Simulation summary

tetragonal lanthanum nickel silicide (LaNi3Si) [P4mm] | GGA-PBEsol | lowest zone-center optical phonon frequency (negative if imaginary) 93.47 1/cm
tetragonal Ru2Ga3 intermetallic [I4/mmm], under uniaxial strain of +1.5% in the [100] direction, other dimensions fixed | r²SCAN (remark: without LO-TO splitting) | ω_max(Γ) 237 1/cm